When atomic I adsorbed on Si-terminated tetragonal MoSi2(112) precovered with 2.4 (CH3)3CN per nm² (1.65 nm² cell) is calculated with RPBE//rev-vdW-DF2 (remark: the same calculation in rev-vdW-DF2 missed its lab check on clean surfaces; the clean surface's cell may differ in width), the change in adsorption energy from the clean surface (positive if weaker) is 0.60 eV.

When one Ne atom in amorphous-phase MgAl2O4 (at one cell's bottleneck, in a ring of 5 Al and 5 O atoms, centred 1.16 Å from the nearest atom of the undisturbed glass, closest contact Ne to Al 2.15 Å, at the transition state) is calculated with r2SCAN+rVV10 (remark: a learned potential made the glass; bonds of the glass change), the Bader charge of Ne is -0.08 e, the largest displacement of an atom of the glass is 1.08 Å and the strain energy of the glass is 1.41 eV.

When one adsorbed Cr atom on the bare (10-10) surface of GaN is calculated with transition-state theory on rev-vdW-DF2 with r2SCAN+rVV10's prefactor (remark: the same calculation in r2SCAN+rVV10 missed its lab check on barriers; the adatom is metastable, as it's lower once it enters or rearranges the surface; assumes that the spin changes freely along the path), the rate per path of hopping in the second easiest direction (25 °C) is 6.2e-11 s⁻¹, the rate per path of hopping in the second easiest direction (100 °C) is 2.8e-06 s⁻¹, the rate per path of hopping in the second easiest direction (250 °C) is 0.56 s⁻¹ and the rate per path of hopping in the second easiest direction (400 °C) is 490 s⁻¹.

When an O atom (bonded to 2 Ga and 1 Zn; 2.85 Å from the defect) at an O vacancy (charge 0; the missing O was bonded to 3 Ga; nearest metals Ga at 1.4 Å, Ga at 1.7 Å, Ga at 2.4 Å, Zn at 3.4 Å and Zn at 3.7 Å) in gallium zinc oxide (amorphous, 1 Ga per 2 Zn) is calculated with LAK on r2SCAN geometries (remark: such values missed their lab check; a learned potential made the glass; includes a lasting rearrangement of the glass), the quadrupole coupling C_Q of ¹⁷O is 4.95 MHz.

When an ordered monolayer of the amine C18H39N (R-NH2 → RNH2*, R = octadecyl) on bare tetragonal SrTiO3(001), SrO-ended is calculated with optB88-vdW on rev-vdW-DF2 geometries (remark: not checked against measurements; a small difference, which magnifies errors), the reaction energy per added molecule (on going from 3.30 to 4.95 per nm², negative if favourable) is -3.0 eV.

When a substitutional Si impurity at the Al site next to a substitutional Hf impurity at the Al site (SiAl–HfAl) in AlN (aluminium nitride) (charge +1, spin 1/2, about C1 symmetry, nucleus: Al with 4 N at 1.86 to 1.89 Å, 3.18 Å from the atom with the most spin) is calculated with HSE (remark: sensitive to the k-mesh; the isotropic part lacks core polarization), the principal ²⁷Al hyperfine value (smallest in size) is 30.4 MHz, the principal ²⁷Al hyperfine value (middle in size) is 30.7 MHz and the principal ²⁷Al hyperfine value (largest in size) is 37.1 MHz.

When the reaction Si-CH3 + CH3OH → Si-OCH3 + CH4 of one molecule with one Si-CH3 bond in porous organosilicate glass (SiCOH) with a CH3:Si ratio of 2:3 (Si27C18O45H54 model) (saddle-point configuration for scission of one 1.83 Å bond selected as typical, 3 O and 1 C on the attacked Si, 3 H and 1 Si on the outgoing C, whose other bonds start at 110°, 110° and 112° to it) is calculated with r2SCAN+rVV10 (remark: the glass is a bond-switching model), the Bader charge of the attacked Si is 3.19 e, the Bader charge of the leaving C is -0.62 e, the Bader charge of the molecule's O is -1.31 e and the Bader charge of the transferred H is 0.48 e.

We ran r2SCAN + one-dimensional multiphonon theory with HSE06 coupling on interstitial Pt in diamond cubic Si (Fd-3m) (net spin 1 μB at charge +1 and 0 μB at charge 0) (remark: one charge would lose its carrier to a band; depends on the cell's size; from an extrapolated curve; such values missed their lab check badly, and real capture can be far faster) and found that its direct multiphonon capture cross-section at 300 K (hole capture at charge 0) is 4.9e-16 cm².

When Hacac(ads) on Rh(100) (Hacac: acetylacetone (enol)) is calculated with r2SCAN+rVV10//rev-vdW-DF2 (remark: the same calculation in rev-vdW-DF2 missed its lab check), the adsorption energy (negative if bound) is -2.62 eV and the formation energy (against CH4(g), H2O(g) and H2(g)) is 3.40 eV.

We ran ωB97M-V/SMD//B3LYP-D4 with no outer waters on [Hf(C5H7O2)2(H2O)4]²⁺ in aqueous solution (square antiprismatic, singlet, ligand bound by 4 carbonyl O; ligand, in any protonation state: acetylacetonate) and found that its intrinsic atomic orbital charge on Hf is 1.76 e, its mean intrinsic atomic orbital charge per acetylacetonate ligand is -0.30 e, its mean intrinsic atomic orbital charge per water ligand is 0.21 e and its intrinsic atomic orbital charge on the most positive H is 0.444 e.

We ran PBEsol on HSE06 geometries on an O vacancy (charge 0; 2.1 Å into the amorphous Al2O3 from the interface; nearest its centre are Al at 1.5 Å, Al at 1.5 Å and O at 2.6 Å) in a stack of amorphous Al2O3/amorphous In3GaZn2O8 heterostructure (remark: atoms' shifts narrowly missed their lab check; one small model of the interface) and found that its initial-state Al 2p binding-energy shift caused by the defect (one atom 3.3 Å from the defect's centre) is 0.06 eV, its initial-state O 1s binding-energy shift caused by the defect (mean over 2 atoms 3.4 Å from the defect's centre, the lower in value of 2 sorts there) is 0.05 eV and its initial-state O 1s binding-energy shift caused by the defect (one atom 3.4 Å from the defect's centre, the higher in value of 2 sorts there) is 0.10 eV.

When the ligand transfer F* + AlCl(CH3)2 → CH3* + AlFCl(CH3), which hands CH3 to a top Ba atom (originally bonded to 7 F) on BaF2(111) (1.48 nm² cell) is calculated with RPBE//r2SCAN+rVV10 (remark: r2SCAN+rVV10 missed its lab check on barriers; a higher saddle may lie on the way; a lower path may exist), the activation barrier (from the adsorbed state) is 2.65 eV, the transition-state energy (relative to the separated reactants) is 1.62 eV, the reverse barrier (from the adsorbed products) is 1.64 eV and the overall barrier (largest rise from any state to a later one, desorption included) is 2.65 eV.

We ran HSE on Ge on Al's site next to Zr on Al's site in α-Al2O3 (R-3c) (charge +1, spin 1/2, about C3 symmetry, nucleus: Al with 6 O at 1.83 to 1.98 Å, 3.41 Å from the atom with the most spin, mean of 3 alike) (remark: this charge is never the stable one) and found that its quadrupole coupling eQVzz/h of ²⁷Al is 2.88 MHz, its field-gradient asymmetry η is 0.44, its net spin on the atom (in its Voronoi cell) is 0.002 electrons and its net p spin on the atom (in its PAW sphere) is 0.001 electrons.

When a C atom (in a molecule with no bond to the surface; bonded to H, C and S; one of 2 alike) of intact adsorbed thiophene on amorphous HfO2 surface at a coverage of 6.7 OH per nm² (at a coverage of 0.84/nm²) is calculated with HSE06 ΔSCF on r2SCAN+rVV10 geometries (remark: not checked against measurements; one small patch, and a learned potential made the glass), the core-level C 1s binding-energy shift (relative to C bonded to H, C and S in gaseous thiophene) is -1.07 eV.

When an Ga atom inserted into amorphous W2C (starting positions at the largest voids, after relaxation, mean over sites) is calculated with r²SCAN (remark: a learned potential made the glass), the Bader charge of Ga (at rest) is 0.07 e, the Bader volume of Ga (at rest) is 12.3 Å³, the magnetic moment of Ga (at rest) is 0 μB and the distance from Ga to its nearest atom (at rest) is 2.20 Å.

We ran RPBE on a Ni self-interstitial (Ni_i) in Ni2Si (dinickel silicide) (Pnma) (remark: the same calculation in r2SCAN missed its lab check on diffusion in compounds; the path runs obliquely to this direction) and found that its migration barrier (along a) is 0.28 eV and its activation energy of diffusion, formation plus migration (along a, stoichiometric crystal at 300 °C) is 3.28 eV.

When a missing O atom next to a substitutional N impurity at the O site (VO–NO) in zircon-type ZrSiO4 (charge +2, spin 1/2, about Cs symmetry, nucleus: Zr with 6 O at 2.01 to 2.22 Å and 1 N at 2.28 Å, 2.28 Å from the atom with the most spin) is calculated with HSE (remark: the isotropic part is numerically unsure by about 3 MHz; the isotropic part lacks core polarization), the isotropic ⁹¹Zr hyperfine coupling a is 10.1 MHz.

We ran optB88-vdW on rev-vdW-DF2 geometries on an ordered monolayer of the thiol C18H38S (R-SH → RS* + ½ H2, R = octadecyl) on bare W(110) (3.54 molecules per nm², 1 per cell) (remark: this kind of calculation missed its lab check; such changes were mostly too negative; noisy by about 0.05 eV) and found that its change in work function on coating is -2.07 eV.

When single Y atom on freestanding monolayer 1H-WS2 with an O_S substitutional defect in the upper face is calculated with HSE06+rVV10 on r2SCAN+rVV10 geometries (remark: the same calculation in r2SCAN+rVV10 missed its lab check), the binding energy (at its deepest site, against the free atom, positive if bound) is 3.37 eV, the energy relative to the free atom (at the transition state for passing through) is 2.90 eV, the energy relative to an adatom on the pristine sheet (at its deepest site) is -1.53 eV and the energy relative to an adatom on the pristine sheet (at the transition state for passing through) is 4.74 eV.

We ran r²SCAN on a threefold-coordinated Ga atom with one dangling bond and three N neighbours, near the interface between SiO2 and the polar faces of GaN (0.7 Å into the GaN from interface 1, the Ga face, (0001), of GaN against SiO2, total charge 0, reaction: among the atoms of Ga-H + HF, a step that breaks Ga-H and F-H and forms Ga-F, Ga-H and H-H) (remark: one path at one site in one model; an end point may not be fully relaxed; the path dips below its start; not checked against measurements) and found that its energy of the initial state relative to the neutral passivated site alone and HF in the gas is -0.77 eV.

When the gas-phase ligand exchange Ir(EtCp)(CO)2 + AlCl3 → IrCl(CO)2 + Al(EtCp)Cl2 is calculated with PW6B95-D3(BJ)//ωB97X-D3(BJ) (remark: not checked against measurements), the transition-state enthalpy at 298 K (relative to the separated reactants, singlet path, step 1 of 2) is 27.0 kJ/mol.

We ran RPBE//rev-vdW-DF2 on the reaction Ru(CH2CHCH2)2(cod)* → Ru(CH2CHCH2)(CH2CHCH)(cod)* + H* on Ru(0001) precovered with 10.1 H per nm² (1.59 nm² cell, cod: 1,5-cyclooctadiene) (remark: the search may have missed a lower arrangement of the layer; the barrier may be too low, as DFT didn't follow the whole path) and found that its energy of the transition state less that on the clean surface, both relative to the gas is 0.61 eV.

We ran r2SCAN+rVV10 on an S atom (bonded to H and C, and to Ti of the surface) of intact adsorbed EtSH on clean anatase TiO2(101) (at a coverage of 0.86/nm²) and found that its bond length S-H is 1.35 Å, its bond length S-C is 1.83 Å, its bond length S-Ti (to the surface) is 2.71 Å and its height above the adsorbate-free surface's top heavy atom is 1.8 Å.

When the band of the Si-O stretch of OH bonded to Si (mixed with the motion of the slab's own bonds; the higher in wavenumber of 2 such; 3 modes per cell) at the reacting site after the step O-MoCl4* + BEt3 → O-MoEtCl3* + BEt2Cl (earlier: MoCl5 binds at O-H and loses Cl as HCl) on (101)-oriented alpha-cristobalite SiO2 with 4.9 Q3 Si-OH surface sites per nm² (1.6 nm² per periodic cell) is calculated with GGA-PBEsol (remark: such values missed their lab check in r2SCAN+rVV10; the product may have lower forms), the harmonic wavenumber (intensity-weighted mean) is 949 cm-1.

We ran ωB97X-D3(BJ) on the reactant complex of the gas-phase insertion Nb(CH3)3Cl2 + SiCl2 → Nb(SiCl2CH3)(CH3)2Cl2 (singlet) and found that its entropy at 298 K and 1 bar relative to the separated reactants is -173.6 J/(mol K), its Nb-Cl distance (additional bond between the two reactants) is 2.81 Å, its Nb-Cl Mayer bond order (additional bond between the two reactants) is 0.41, its Cl-Si distance (additional bond between the two reactants) is 2.37 Å, its Cl-Si Mayer bond order (additional bond between the two reactants) is 0.59 and its total Hirshfeld charge on the first reactant's atoms is 0.10 e.

When gaseous SnCl2(NHMe2) (name: dichloro(dimethylamine)tin) is calculated with binary-encounter-Bethe (BEB) theory on G0W0 levels//ωB97X-D3(BJ) (remark: not checked against measurements), the electron energy at the peak of the ionization cross section is 66 eV.

We ran r2SCAN+rVV10 on the etch step CH3F(g) → CH3 (on 3 Re) + F (on 3 Re) (CH3F breaking its C-F bond) on Re (0001) surface, no adsorbates (1.05 nm² slab cell) (remark: not checked against measurements) and found that its adsorption energy before reaction (negative if bound) is -0.42 eV and its reaction energy (from the separated reactants to the product) is -2.15 eV.

We ran RPBE on an isolated Ta adatom on Co(0001) under 1.5% biaxial tensile strain and found that its distance to the nearest Co atom (at its lowest site) is 2.28 Å, its height above the clean surface's outermost atom (at its lowest site) is 1.68 Å, its Bader charge (at its lowest site) is 0.67 e, its magnitude of its Hirshfeld spin moment (at its lowest site) is 0.78 μB and its energy in the hcp hollow less that in the fcc hollow is -0.279 eV.

When a missing C atom next to a substitutional vanadium impurity at the Si site in 4H-carborundum (4H host, C-sublattice h site and Si-sublattice k site, +2 charge state, spin-1/2, near-Cs symmetry) is calculated with HSE, the net spin on all the C atoms is -0.09 electrons, the net spin on all the Si atoms is 0.03 electrons and the net spin on all the V atoms is 1.06 electrons.

When a 6-layer stack of WS2 in AbA BcB CaC BcB AbA BcB stacking (sites lettered from the bottom, anions in capitals) is calculated with optB86b-vdW (remark: not checked against measurements), the lattice constant (fixed at the lone layer's) is 3.168 Å, the electrostatic potential step (vacuum above minus below) is -57.3 mV and the out-of-plane 2D polarization (positive upward) is -0.507 pC/m.

We ran ωB97M-V/SMD//B3LYP-D4 on the aqueous cleavage of the P-O bond of PO(OH)2-OPO(OH)2 (a cluster model of phosphosilicate glass) by F⁻ (plus 3 explicit H2O, etchant conc. 1 M, proceeding associatively) (remark: this method missed its lab check) and found that its continuum solvation part of the Gibbs energy barrier at 25 °C is -22.6 kJ/mol, its zero-point part of the Gibbs energy barrier at 25 °C is 4.7 kJ/mol, its thermal enthalpy part of the Gibbs energy barrier at 25 °C is -1.8 kJ/mol and its entropic (-TΔS) part of the Gibbs energy barrier at 25 °C is 5.4 kJ/mol.

When an O atom (bonded to 3 In; to 4 In without the defect; 3.52 Å from the defect) at an O vacancy (charge +2; the missing O was bonded to 3 In; nearest metals In at 1.9 Å, In at 2.1 Å, In at 3.0 Å, In at 3.6 Å and In at 3.7 Å) in indium zinc oxide (amorphous, 5 In per 1 Zn) is calculated with HSE06 on r2SCAN geometries (remark: such values missed their lab check; a learned potential made the glass; includes a lasting rearrangement of the glass), the quadrupole coupling C_Q of ¹⁷O is 4.89 MHz.